{"formula": "the reaction Mo((CH3)3CN)* → Mo(CH3C(CH2)(CH3)N)* + H* on Si-terminated Mo3Si(110)", "xc": "harmonic transition-state theory on rev-vdW-DF2", "remark": "this method missed its lab check on barriers; the barrier may be too low, as DFT didn't follow the whole path", "log10 of the forward rate constant in s⁻¹ (200 °C)": 5.3, "log10 of the forward rate constant in s⁻¹ (300 °C)": 6.6, "log10 of the forward rate constant in s⁻¹ (400 °C)": 7.6, "log10 of the backward rate constant in s⁻¹ (300 °C, per site at unit coverages)": 11.4}
{"formula": "the reaction HI* + Cl* → HCl* + I* on Mo(110)", "xc": "harmonic transition-state theory on rev-vdW-DF2", "remark": "this method missed its lab check on barriers", "log10 of the forward rate constant in s⁻¹ (200 °C, per site at unit coverages)": 10.9, "log10 of the forward rate constant in s⁻¹ (300 °C, per site at unit coverages)": 11.2, "log10 of the forward rate constant in s⁻¹ (400 °C, per site at unit coverages)": 11.5, "log10 of the backward rate constant in s⁻¹ (300 °C, per site at unit coverages)": 10.6}
{"formula": "the reaction cyclo[CH2CHCHCHCHCHCHCH]* → cyclo[CCH2CHCHCHCHCHCH]* + H* on Si-terminated PtSi(011) (axes b < a < c)", "xc": "harmonic transition-state theory on r2SCAN+rVV10//rev-vdW-DF2", "remark": "the same calculation in rev-vdW-DF2 missed its lab check on barriers", "log10 of the forward rate constant in s⁻¹ (200 °C)": 2.9, "log10 of the forward rate constant in s⁻¹ (300 °C)": 4.8, "log10 of the forward rate constant in s⁻¹ (400 °C)": 6.2, "log10 of the backward rate constant in s⁻¹ (300 °C, per site at unit coverages)": -0.2}
{"formula": "surface step CH3NC(CH3)NCH2* + O* → CH3NC(CH3)NCH* + OH* on the (10-15) face of ruthenium", "xc": "harmonic transition-state theory on r2SCAN+rVV10//rev-vdW-DF2", "remark": "the same calculation in rev-vdW-DF2 missed its lab check on barriers", "log10 of the forward rate constant in s⁻¹ (200 °C, per site at unit coverages)": -4.9, "log10 of the forward rate constant in s⁻¹ (300 °C, per site at unit coverages)": -1.8, "log10 of the forward rate constant in s⁻¹ (400 °C, per site at unit coverages)": 0.4, "log10 of the backward rate constant in s⁻¹ (300 °C, per site at unit coverages)": 1.1}
{"formula": "dissociation of adsorbed CH into C and H adatoms on the Al-terminated RuAl(100) surface", "xc": "harmonic transition-state theory on optB88-vdW//rev-vdW-DF2", "remark": "the same calculation in rev-vdW-DF2 missed its lab check on barriers; the barrier may be too low, as DFT didn't follow the whole path", "log10 of the forward rate constant in s⁻¹ (200 °C)": -2.0, "log10 of the forward rate constant in s⁻¹ (300 °C)": 0.6, "log10 of the forward rate constant in s⁻¹ (400 °C)": 2.4, "log10 of the backward rate constant in s⁻¹ (300 °C, per site at unit coverages)": 4.0}
{"formula": "CH3CO(ads) → CH3C(ads) + O(ads) on the Co(0001) surface", "xc": "harmonic transition-state theory on RPBE//rev-vdW-DF2", "log10 of the forward rate constant in s⁻¹ (200 °C)": 5.0, "log10 of the forward rate constant in s⁻¹ (300 °C)": 6.4, "log10 of the forward rate constant in s⁻¹ (400 °C)": 7.3, "log10 of the backward rate constant in s⁻¹ (300 °C, per site at unit coverages)": 0.6}
{"formula": "reaction cyclo[CH2CH2CH2CH2CH2CH2]* → cyclo[CH2CH2CH2CH2CH2CH]* + H* on Al-terminated γ-TiAl(110)", "xc": "harmonic transition-state theory on RPBE//rev-vdW-DF2", "remark": "the reactant is unbound in this method, so this means little", "log10 of the forward rate constant in s⁻¹ (200 °C)": -4.7, "log10 of the forward rate constant in s⁻¹ (300 °C)": -1.7, "log10 of the forward rate constant in s⁻¹ (400 °C)": 0.3}
{"formula": "elementary step CH3CH(CH3)O* + * → CH3CHCH3* + O* on C54-TiSi2(111) with Si termination", "xc": "harmonic transition-state theory on RPBE//rev-vdW-DF2", "log10 of the forward rate constant in s⁻¹ (200 °C)": 1.3, "log10 of the forward rate constant in s⁻¹ (300 °C)": 3.5, "log10 of the forward rate constant in s⁻¹ (400 °C)": 5.0, "log10 of the backward rate constant in s⁻¹ (300 °C, per site at unit coverages)": -2.1}
{"formula": "the reaction SiH3* → SiH2* + H* on Si-terminated ZrSi2(021) (axes c < a < b)", "xc": "harmonic transition-state theory on optB88-vdW//rev-vdW-DF2", "remark": "the same calculation in rev-vdW-DF2 missed its lab check on barriers", "log10 of the forward rate constant in s⁻¹ (200 °C)": 7.2, "log10 of the forward rate constant in s⁻¹ (300 °C)": 8.2, "log10 of the forward rate constant in s⁻¹ (400 °C)": 8.8, "log10 of the backward rate constant in s⁻¹ (300 °C, per site at unit coverages)": 6.7}
{"formula": "the reaction IrCp(CO)* → Ir(Cp)* + CO* on Ir(111)", "xc": "harmonic transition-state theory on r2SCAN+rVV10//rev-vdW-DF2", "remark": "the same calculation in rev-vdW-DF2 missed its lab check on barriers", "log10 of the forward rate constant in s⁻¹ (200 °C)": 12.3, "log10 of the forward rate constant in s⁻¹ (300 °C)": 12.3, "log10 of the forward rate constant in s⁻¹ (400 °C)": 12.4, "log10 of the backward rate constant in s⁻¹ (300 °C, per site at unit coverages)": 7.9}
{"formula": "surface reaction TaNBr4(ads) + H(ads) → TaNBr3(ads) + HBr(ads) on N-terminated ε-TaN(10-11)", "xc": "harmonic transition-state theory on RPBE//rev-vdW-DF2", "remark": "close to its periodic image, so may depend on the cell's size; the barrier may be far too high, as the path may not begin at the reactant's lowest pose; only an estimate, as no saddle converged", "log10 of the forward rate constant in s⁻¹ (200 °C, per site at unit coverages)": -22.6, "log10 of the forward rate constant in s⁻¹ (300 °C, per site at unit coverages)": -16.4, "log10 of the forward rate constant in s⁻¹ (400 °C, per site at unit coverages)": -12.1, "log10 of the backward rate constant in s⁻¹ (300 °C, per site at unit coverages)": -6.8}
{"formula": "the reaction PH3* → PH2* + H* on Ni-terminated δ-Ni2Si(100) (axes b < a < c)", "xc": "harmonic transition-state theory on rev-vdW-DF2", "remark": "this method missed its lab check on barriers", "log10 of the forward rate constant in s⁻¹ (200 °C)": 11.6, "log10 of the forward rate constant in s⁻¹ (300 °C)": 11.6, "log10 of the forward rate constant in s⁻¹ (400 °C)": 11.7, "log10 of the backward rate constant in s⁻¹ (300 °C, per site at unit coverages)": 8.5, "log10 of the reaction probability per collision from the gas (300 °C)": 0.0}
{"formula": "CH3NC* → CH2NC* + H* on Al/Ir-terminated IrAl(110)", "xc": "harmonic transition-state theory on rev-vdW-DF2", "remark": "this method missed its lab check on barriers", "log10 of the forward rate constant in s⁻¹ (200 °C)": 0.6, "log10 of the forward rate constant in s⁻¹ (300 °C)": 2.5, "log10 of the forward rate constant in s⁻¹ (400 °C)": 3.9, "log10 of the backward rate constant in s⁻¹ (300 °C, per site at unit coverages)": 5.7}
{"formula": "surface reaction cyclo[CH(SiCl)CHCHCHCH](ads) → cyclo[CH(Si)CHCHCHCH](ads) + Cl(ads) on tetragonal MoSi2(112) (Si termination)", "xc": "harmonic transition-state theory on r2SCAN+rVV10//rev-vdW-DF2", "remark": "the same calculation in rev-vdW-DF2 missed its lab check on barriers; the surface itself rearranges", "log10 of the forward rate constant in s⁻¹ (200 °C)": 8.3, "log10 of the forward rate constant in s⁻¹ (300 °C)": 9.3, "log10 of the forward rate constant in s⁻¹ (400 °C)": 9.9, "log10 of the backward rate constant in s⁻¹ (300 °C, per site at unit coverages)": 6.8}
{"formula": "the reaction RhCl2* → RhCl* + Cl* on Rh(111) precovered with 9.9 O per nm²", "case": "1.01 nm² cell", "xc": "harmonic transition-state theory on optB88-vdW//rev-vdW-DF2", "remark": "the same calculation in rev-vdW-DF2 missed its lab check on clean surfaces' barriers; the layer rearranges into a higher form than its reference, and a lower one may exist; the barrier may be too high, as the path starts above the reactants' lowest state; the search may have missed a lower arrangement of the layer; no saddle, and the path may rise further", "log10 of the forward rate constant in s⁻¹ (200 °C)": 7.5, "log10 of the forward rate constant in s⁻¹ (300 °C)": 8.5, "log10 of the forward rate constant in s⁻¹ (400 °C)": 9.3, "log10 of the backward rate constant in s⁻¹ (300 °C, per site at unit coverages)": 12.5}
{"formula": "the reaction HI* → H* + I* on Al/Sc-terminated Al3Sc(111)", "xc": "harmonic transition-state theory on optB88-vdW//rev-vdW-DF2", "remark": "the same calculation in rev-vdW-DF2 missed its lab check on barriers; the saddle is mainly another motion than the bond's breaking", "log10 of the forward rate constant in s⁻¹ (200 °C)": 12.0, "log10 of the forward rate constant in s⁻¹ (300 °C)": 12.2, "log10 of the forward rate constant in s⁻¹ (400 °C)": 12.4, "log10 of the backward rate constant in s⁻¹ (300 °C, per site at unit coverages)": -3.2, "log10 of the reaction probability per collision from the gas (300 °C)": 0.0}
{"formula": "surface decomposition of SiBrI3* to SiI3* + Br* on the Si termination of NbSi2(10-12)", "xc": "harmonic transition-state theory on RPBE//rev-vdW-DF2", "remark": "the path may rise further; it probably has a faster way to split; only an estimate, as no saddle converged; further bonds break past the saddle; the reactant is unbound in this method, so this means little", "log10 of the forward rate constant in s⁻¹ (200 °C)": 11.0, "log10 of the forward rate constant in s⁻¹ (300 °C)": 11.2, "log10 of the forward rate constant in s⁻¹ (400 °C)": 11.3}
{"formula": "elementary step SiH2F* → SiHF* + H* on the Si-terminated (011) surface of IrSi (axes b < a < c)", "xc": "harmonic transition-state theory on optB88-vdW//rev-vdW-DF2", "remark": "the same calculation in rev-vdW-DF2 missed its lab check on barriers; no saddle, as the path falls straight to the products", "log10 of the forward rate constant in s⁻¹ (200 °C)": 8.9, "log10 of the forward rate constant in s⁻¹ (300 °C)": 9.4, "log10 of the forward rate constant in s⁻¹ (400 °C)": 9.8, "log10 of the backward rate constant in s⁻¹ (300 °C, per site at unit coverages)": 7.1}
{"formula": "surface reaction COH(ads) → CO(ads) + H(ads) on the Mo/N-terminated (001) plane of β-Mo2N", "xc": "harmonic transition-state theory on RPBE//rev-vdW-DF2", "log10 of the forward rate constant in s⁻¹ (200 °C)": 5.2, "log10 of the forward rate constant in s⁻¹ (300 °C)": 6.6, "log10 of the forward rate constant in s⁻¹ (400 °C)": 7.7, "log10 of the backward rate constant in s⁻¹ (300 °C, per site at unit coverages)": -1.3}
{"formula": "CH4(a) → CH3(a) + H(a) on the Al-terminated (001) face of θ-CuAl2", "xc": "harmonic transition-state theory on rev-vdW-DF2", "remark": "this method missed its lab check on barriers", "log10 of the forward rate constant in s⁻¹ (200 °C)": -3.2, "log10 of the forward rate constant in s⁻¹ (300 °C)": -0.9, "log10 of the forward rate constant in s⁻¹ (400 °C)": 0.8, "log10 of the backward rate constant in s⁻¹ (300 °C, per site at unit coverages)": 2.1, "log10 of the reaction probability per collision from the gas (300 °C)": -12.2}
{"formula": "cyclopentadiene dehydrogenation (C5H6* → C5H5* + H*) on Ni/Si-terminated NiSi(111)", "xc": "harmonic transition-state theory on optB88-vdW//rev-vdW-DF2", "remark": "the same calculation in rev-vdW-DF2 missed its lab check on barriers", "log10 of the forward rate constant in s⁻¹ (200 °C)": 5.5, "log10 of the forward rate constant in s⁻¹ (300 °C)": 6.9, "log10 of the forward rate constant in s⁻¹ (400 °C)": 7.9, "log10 of the backward rate constant in s⁻¹ (300 °C, per site at unit coverages)": 2.4, "log10 of the reaction probability per collision from the gas (300 °C)": 0.0}
{"formula": "reaction RuCl* + H* → Ru* + HCl* on Ru/Si-terminated CsCl-type RuSi(110)", "xc": "harmonic transition-state theory on r2SCAN+rVV10//rev-vdW-DF2", "remark": "the same calculation in rev-vdW-DF2 missed its lab check on barriers", "log10 of the forward rate constant in s⁻¹ (200 °C, per site at unit coverages)": -2.4, "log10 of the forward rate constant in s⁻¹ (300 °C, per site at unit coverages)": 0.4, "log10 of the forward rate constant in s⁻¹ (400 °C, per site at unit coverages)": 2.3, "log10 of the backward rate constant in s⁻¹ (300 °C, per site at unit coverages)": 12.5}
{"formula": "reaction WCp2* → W(Cp)* + (Cp)* on W(110)", "xc": "harmonic transition-state theory on r2SCAN+rVV10//rev-vdW-DF2", "remark": "the same calculation in rev-vdW-DF2 missed its lab check on barriers", "log10 of the forward rate constant in s⁻¹ (200 °C)": 1.9, "log10 of the forward rate constant in s⁻¹ (300 °C)": 3.9, "log10 of the forward rate constant in s⁻¹ (400 °C)": 5.3, "log10 of the backward rate constant in s⁻¹ (300 °C, per site at unit coverages)": 4.0}
{"formula": "SiF2CH3* dissociation to CH3* + SiF2* on CoSi2(111)-Si", "xc": "harmonic transition-state theory on r2SCAN+rVV10//rev-vdW-DF2", "remark": "the same calculation in rev-vdW-DF2 missed its lab check on barriers", "log10 of the forward rate constant in s⁻¹ (200 °C)": 5.3, "log10 of the forward rate constant in s⁻¹ (300 °C)": 6.4, "log10 of the forward rate constant in s⁻¹ (400 °C)": 7.3, "log10 of the backward rate constant in s⁻¹ (300 °C, per site at unit coverages)": 7.2}